DFT results

We ran r²SCAN+rVV10 on Be2P2O7 (space group No. 12) (remark: without LO-TO splitting) and found that its highest zone-center phonon frequency is 1226 cm-1.
We ran r²SCAN on YbRh2B2C (space group No. 139) and found that its formation energy is -0.57 eV/atom.
When RhSn (space group No. 14) is calculated with r²SCAN, the spin polarisation of the current, negative for the minority spin is 0.0 %, the lowest plasma frequency of any direction is 2.00 eV, the highest plasma frequency of any direction is 2.50 eV, the resistivity times mean free path is 39.5 10⁻¹⁶ Ω m², the resistivity times mean free path, along the best axis is 30.5 10⁻¹⁶ Ω m² and the resistivity times mean free path, along the worst axis is 49.2 10⁻¹⁶ Ω m².
When La4AsO4I (space group No. 65) is calculated with r²SCAN+rVV10, the formation energy is -3.16 eV/atom.